First-principles data

Formula; Space group; Theory; Result
strontium trisulfide (SrS₃); Aea2; HSE06; computed band gap 2.1 eV
Ag3NbSe4; P-43m; r2SCAN+rVV10; "density 5.29 g/cm³; energy above competing phases 23 meV/atom; cohesive energy 3.82 eV/atom"